According to MACE-MPA-0 (machine-learned potential), rhombohedral ZnIrCa2O6 (space group R3, rhombohedral) has a min. optical phonon freq. at Γ (imag. as negative) of 109.4 cm⁻¹.
According to SevenNet-0 (machine-learned potential), In3Al4As4Bi3 (space group R3m) has a min. optical phonon freq. at Γ (imag. as negative) of 16.70 cm⁻¹.
At the MACE-MPA-0 (machine-learned potential) level, rhombohedral Co8Hf3Sc (space group R3m, rhombohedral) shows a min. optical phonon freq. at Γ (imag. as negative) of 65.19 cm⁻¹.
According to PET-OMAD-S (machine-learned potential), trigonal Pb3Ga3Au4 (space group P3m1, trigonal) has a min. optical phonon freq. at Γ (imag. as negative) of 18.98 cm⁻¹.